NaTaO$_{2}$ [P6$_{3}$/mmc, hexagonal] by HSE06 hybrid DFT => calculated least direct gap 2.38 eV
MnThSe$_{3}$ [Cmcm, orthorhombic] by HSE06 hybrid DFT => calculated least direct gap 1.71 eV